Computed values

Al3LuC3 in P63/mmc, No. 194 by r2SCAN -> electronic permittivity 9.80, refractive index 3.13, birefringence 0.104, reflectance below the gap 0.266, electronic polarisability 15.1 Å³ per formula unit, highest polar longitudinal frequency 847 cm-1
BaZn2F6 in P-31m by HSE06 -> electronic permittivity 2.14, refractive index 1.46, birefringence 0.006, reflectance below the gap 0.035, electronic polarisability 9.12 Å³ per formula unit
PbBaP2O7 in Pnma, No. 62 by HSE06 -> electronic permittivity 2.90, refractive index 1.70, birefringence 0.007, reflectance below the gap 0.068, electronic polarisability 16.0 Å³ per formula unit
CuYO3 in Pbcm, No. 57 by r2SCAN -> electronic permittivity 6.51, ionic permittivity 7.00, refractive index 2.55, birefringence 0.682, reflectance below the gap 0.191, electronic polarisability 9.32 Å³ per formula unit
GdI3O9 in P21/c, No. 14 by HSE06 -> electronic permittivity 3.49, refractive index 1.87, birefringence 0.075, reflectance below the gap 0.092, electronic polarisability 22.1 Å³ per formula unit
Tm3NdS6 in P21/m, No. 11 by r2SCAN -> electronic permittivity 6.34, ionic permittivity 9.01, refractive index 2.52, birefringence 0.039, reflectance below the gap 0.186, electronic polarisability 35.0 Å³ per formula unit
Cs2Pt3Se4 in Fmmm by r²SCAN and r²SCAN+rVV10 -> electronic permittivity 6.56, ionic permittivity 2.47, refractive index 2.56, birefringence 0.529, reflectance below the gap 0.192, electronic polarisability 39.8 Å³ per formula unit
Au3Rb3Sb2 in R-3m, No. 166 by r²SCAN and r²SCAN+rVV10 -> electronic permittivity 8.05, ionic permittivity 5.49, refractive index 2.84, birefringence 0.275, reflectance below the gap 0.229, electronic polarisability 43.2 Å³ per formula unit
CrGaF6 in R-3, No. 148 by r²SCAN+U and HSE06 -> electronic permittivity 2.35, ionic permittivity 3.23, refractive index 1.53, birefringence 0.014, reflectance below the gap 0.044, electronic polarisability 6.87 Å³ per formula unit
ZnSr2Ge2OS6 in P-421m, No. 113 by r2SCAN -> electronic permittivity 4.49, ionic permittivity 3.99, refractive index 2.12, birefringence 0.068, reflectance below the gap 0.129, electronic polarisability 35.5 Å³ per formula unit
orthorhombic Ba2SiO4 in Pnma by HSE06 -> electronic permittivity 3.22, refractive index 1.79, birefringence 0.029, reflectance below the gap 0.081, electronic polarisability 11.4 Å³ per formula unit [measured: refractive index 1.83 (at 589 nm, greatest principal value)]
Al2GeSe in I-42d, No. 122 by HSE06 -> electronic permittivity 9.04, refractive index 3.01, birefringence 0.049, reflectance below the gap 0.251, electronic polarisability 16.5 Å³ per formula unit